V2Os3Be [P-3m1], no spin
functional: r2SCAN
ρ: 14.75 g/cm3
cohesive energy (E_coh): 6.63 eV/atom
electronic DOS g(EF): 0.24 per eV per atom